## (Li, P)-codoped w-AlN with Li on 4.17% and P on 4.17% of cation sites, stress-free, one quasi-random Al44Li2P2N48 cell
HSE results
remark: the same calculation in r2SCAN+rVV10 missed its lab check
kt2 (electromechanical coupling): 7.2 %

## wz-ZnO with a cation-site Mg concentration of 75%, stress-free, one quasi-random Mg36Zn12O48 cell
HSE results
remark: this method missed its lab check
theoretical VBM–CBM gap (counting any defect levels): 4.31 eV

## interfacial Ta in the Mo(110)/N-TaN(0001) coincidence interface (N-terminated TaN, WC structure type), one solute atom per 1.05 nm², matched at 15:14 surface cells, rotated by 0.4°, TaN strained by 1.4% and -0.7%
GGA-PBEsol results
remark: not checked against measurements; an idealized interface, with no sites tried inside the TaN
energy change on moving the solute from a substitutional site in bulk Mo to the most stable segregation site: -0.51 eV

## gas-phase reaction W(OtBu)6 + H2O → W(OH)(OtBu)5 + tBuOH
transition-state theory on ωB97M(2)//PBE0-D3(BJ) results
remark: not checked against measurements; the barrier from the reactants' complex may be much higher
common logarithm of the pseudo-unimolecular rate constant in s⁻¹ at 200 °C with the co-reactant at 100 Pa: -16.4
common logarithm of the pseudo-unimolecular rate constant in s⁻¹ at 300 °C with the co-reactant at 100 Pa: -13.4
common logarithm of the pseudo-unimolecular rate constant in s⁻¹ at 400 °C with the co-reactant at 100 Pa: -11.2

## F2 adsorbed on hydroxylated m-HfO2(-111), 2.3 terminal + 2.3 bridging OH nm⁻², coverage 0.76 per nm², intact
ωB97M-V//r2SCAN+rVV10 results
remark: not checked against measurements; at best metastable, as a reacted form is lower in r2SCAN+rVV10
adsorption energy E_ads (negative = exothermic): 0.02 eV

## gas-phase dissociative ionization e⁻ + Ga(MeCp)Me2 → GaMe2 + MeCp⁺ + 2 e⁻
PBE0-D3(BJ)//ωB97X-D3(BJ) results
remark: not checked against measurements; a ground state's spin is unsure
thermochemical threshold at 0 K: 10.73 eV

## H loss from cyclo[C(CH3)CH2CH2CH2CH2]* to the surface, giving cyclo[C(CH3)CH2CH2CH2CH]* + H*, on Ru(0001)
harmonic transition-state theory on optB88-vdW//rev-vdW-DF2 results
remark: the same calculation in rev-vdW-DF2 missed its lab check on barriers
log₁₀ of the forward rate constant kf (s⁻¹) at 200 °C: 10.0
log₁₀ of the forward rate constant kf (s⁻¹) at 300 °C: 10.7
log₁₀ of the forward rate constant kf (s⁻¹) at 400 °C: 11.1
log10 kb (s⁻¹ per site, unit coverages) at 300 °C: 4.6

## clean Si(001)-(2×1) with rebonded SB steps, reaction H2O(g) → OH* + H* (dissociative adsorption) at two neighbouring rebonded atoms at a step's foot (bare Si and bare Si), 4.73 nm² cell
transition-state theory on RPBE//r2SCAN+rVV10 results
remark: r2SCAN+rVV10 missed its lab check on barriers; the steps were kept buckled, though a level form with spins is lower in some methods
log rate (base 10, s⁻¹ per free site) with the gas at 1 Torr as the initial state, at 1000 °C: 3.3